First-principles data

Compound  System  Method  Remark  Result
gaseous Hf(NEtMe)3  name: tris(ethylmethylamido)hafnium  r2SCAN-D4//ωB97X-D3(BJ)  not checked against measurements; more diffuse functions might bind the anion more  adiabatic electron affinity (AEA) 0.03 eV; anion vertical detachment energy 0.12 eV
gaseous AlMe2Cl  name: chlorodimethylaluminium (DMAC)  r2SCAN-D4//ωB97X-D3(BJ)  not checked against measurements  adiabatic electron affinity (AEA) 0.45 eV; anion vertical detachment energy 1.35 eV
gaseous FeF(CO)4  name: tetracarbonylfluoroiron  ωB97M-V//ωB97X-D3(BJ)  not checked against measurements; the double hybrid and the other functionals disagree  adiabatic electron affinity (AEA) 2.04 eV; anion vertical detachment energy 3.02 eV
gaseous Fe(CO)3(NH3)  name: amminetricarbonyliron  ωB97M-V//ωB97X-D3(BJ)  not checked against measurements; spin-contaminated  adiabatic electron affinity (AEA) 0.44 eV; anion vertical detachment energy 1.01 eV
gaseous BEtCl2  name: dichloro(ethyl)borane  CCSD(T)//ωB97X-D3(BJ)  not checked against measurements; the ion is at best metastable  adiabatic electron affinity (AEA) 0.07 eV; anion vertical detachment energy 1.15 eV
gaseous CoI  name: cobalt monoiodide  r2SCAN-D4//ωB97X-D3(BJ)  not checked against measurements; a ground state's spin is unsure  adiabatic electron affinity (AEA) 1.69 eV
gaseous Nb(NtBu)H  name: (tert-butylimido)hydridoniobium  CCSD(T)//ωB97X-D3(BJ)  not checked against measurements; a ground state's spin is unsure  adiabatic electron affinity (AEA) 0.81 eV; anion vertical detachment energy 1.11 eV
gaseous BMe2(O2CH)  name: (formato)dimethylborane  PBE0-D3(BJ)//ωB97X-D3(BJ)  not checked against measurements; the ion is at best metastable  adiabatic electron affinity (AEA) -0.13 eV; anion vertical detachment energy 1.19 eV